Simulation summary

Within evGW0@PBEsol, AuAlS2 [C2/c] (-0.75% biaxial strain in the (001) plane) is found to have a theoretical minimum direct energy gap of 1.873 eV. Within r²SCAN, BaTiP2S8 [P-3] (+4.5% biaxial strain in the (0001) plane, other dimensions held) (remark: doubtful) is found to have a static dielectric constant ε$_0$ of 33.3. TaZr2Mn [Immm] was studied in LDA, where its theoretical band gap equals 0.00 eV. Within r²SCAN, Ti$_3$MoSi$_2$ [P-3m1] is found to have a ΔE$_f$ of -0.60 eV/atom.